We ran r²SCAN on r²SCAN+rVV10 geometries on a C atom (bonded to 3 H and C; 3.5 Å above the adsorbate-free surface's top heavy atom; one of 3 alike) of intact adsorbed SiH2(NEt2)2 on bare β-Si3N4(0001) (coverage 0.67 per nm²) (remark: the surface is metastable, as it has a lower form; partly dissociated, with a bond stretched by over 18%; at best metastable, as a reacted form is lower) and found that its Bader charge of C (ground state) is 0.04 e, its Bader charge of C (with the core hole, counting its charge) is -1.10 e, its adsorbate's gain of Bader electrons with the core hole (which overstates the charge transfer) is 0.14 and its range of the initial-state C 1s shifts over the like atoms (highest less lowest) is 0.06 eV.

We ran rev-vdW-DF2 on the reaction CCCH2CH2CHO* + O* → CCCH2CH2CO* + OH* on Ir(100) and found that its C-H distance in the transition state (breaking bond) is 1.27 Å, its H-O distance in the transition state (forming bond) is 1.34 Å, its magnitude of the transition state's imaginary frequency (rigid slab) is 1085 cm-1, its net Bader charge on the adsorbate in the transition state is -1.31 e and its zero-point correction to the forward barrier is -0.05 eV.

We ran LAK on r²SCAN geometries on a Zn atom (neighbours O at 1.98, 1.99 and 2.08 Å; H at 1.58 Å; nearest metal Zn at 3.00 Å; 1.58 Å from the defect) at an O vacancy holding one H (charge -1; as H on metal; the missing O was bonded to 2 In and 2 Zn; nearest metals Zn at 2.1 Å, In at 2.2 Å, In at 2.3 Å, Zn at 2.8 Å and Zn at 3.0 Å) in amorphous InZnO_x (In/Zn = 1/3) (remark: such values missed their lab check; a learned potential made the glass; it may ionize in a larger cell; metals trap two of the electrons, and in HSE06 such forms are almost never as stable as charge +1) and found that its quadrupole coupling C_Q of ⁶⁷Zn is -24.5 MHz and its field-gradient asymmetry η is 0.53.

We ran r²SCAN on rock salt Al0.67Sc0.33N with P on 2.08% of the anion sites (stress-free, one quasi-random Al32Sc16PN47 cell) (remark: not checked against measurements) and found that its lattice constant a is 4.245 Å.

We ran r²SCAN-D4//ωB97X-D3(BJ) on the gas-phase reaction Ga(CH3)2(OH) + H2O → Ga(CH3)(OH)2 + CH4 and found that its reaction enthalpy at 298 K is -80.9 kJ/mol.

We ran HSE06 on r²SCAN+rVV10 geometries on N in place of O at the head-to-tail 90° domain wall on (101) in tetragonal PbTiO3 (charge -1, defect at (0.5, 0, 0.5) of the non-polar parent's cell, one defect per 89 Å² of wall) (remark: not checked against measurements; the periodic cell distorts the wall's potential step; uncorrected for its images' field, which can attract the wall) and found that its binding energy to the wall (positive if they attract) is 0.061 eV and its size of its energy difference between the two domains is 0.002 eV.

We ran r²SCAN+rVV10//rev-vdW-DF2 on CH3CH(CH3)NC(CH)NCH(CH3)CH3 adsorbed on the Co/Si-terminated CoSi2(110) surface (remark: the same calculation in rev-vdW-DF2 missed its lab check) and found that its formation energy (against CH4(g), NH3(g) and H2(g)) is 6.51 eV.

When In on Si's site with added H near the interface of pseudomorphic Si0.75Ge0.25 on Si(001) (3.4 Å into the Si0.75Ge0.25 from interface 1) is calculated with r²SCAN (remark: one site in one model; not checked against measurements), the binding energy (positive if bound) relative to a free H atom (Fermi level at the VBM of Si0.75Ge0.25) is 2.03 eV, the binding energy (positive if bound) relative to a free H atom (Fermi level at mid-gap of Si0.75Ge0.25) is 1.75 eV and the binding energy (positive if bound) relative to a free H atom (Fermi level at the CBM of Si0.75Ge0.25) is 1.46 eV.

When the ligand transfer F* + BBr3 → Br* + BFBr2, which hands Br to a top Li atom (originally bonded to 5 F) on LiF(100) surface (1.18 nm² cell) is calculated with r²SCAN+rVV10, the zero-point correction to the adsorption energy before reaction is 0.02 eV and the zero-point correction to the reaction energy (from the separated reactants to the separated products) is 0.02 eV.

When the reaction Ru(Me-amd)2(CO)2* → Ru(Me-amd)2(CO)* + CO* on Al-terminated RuAl(100) precovered with 2.5 CH3 per nm² (1.61 nm² cell, Me-amd: N,N'-dimethylacetamidinate) is calculated with r²SCAN+rVV10//rev-vdW-DF2 (remark: the same calculation in rev-vdW-DF2 missed its lab check on clean surfaces' barriers; the barrier may be far too high, as the path may not begin at the reactant's lowest pose; the saddle has no imaginary mode on a rigid slab; any barrier to entering the layer is left out; DFT didn't follow the whole path), the energy of the transition state relative to the gas-phase reactant is -1.79 eV.

When Mg in an interstitial position in C (No. 227) (charge -2, no free-carrier scattering, 1e20 defects/cm³) is calculated with r²SCAN + T-matrix and Boltzmann transport (remark: this method missed its lab check on dopants that give free carriers), the mean phonon-defect scattering rate from the force-constant change alone (4 THz) is 1.5 ns⁻¹, the mean phonon-defect scattering rate from the force-constant change alone (6 THz) is 9.0 ns⁻¹, the mean phonon-defect scattering rate from the force-constant change alone (8 THz) is 37 ns⁻¹, the mean phonon-defect scattering rate from the force-constant change alone (12 THz) is 240 ns⁻¹, the mean phonon-defect scattering rate from the force-constant change alone (16 THz) is 280 ns⁻¹ and the mean phonon-defect scattering rate from the force-constant change alone (24 THz) is 220 ns⁻¹.

When Ru2Al3 (No. 139) (Os2Al3-type structure, in tension along [110], other stresses relaxed) is calculated with r²SCAN, the transverse strain (along [001], at 1% tensile strain) is -0.3 %, the transverse strain (along [001], at 2.5% tensile strain) is -0.7 %, the transverse strain (along [001], at 5% tensile strain) is -1.3 % and the transverse strain (along [001], at 7.5% tensile strain) is -1.7 %.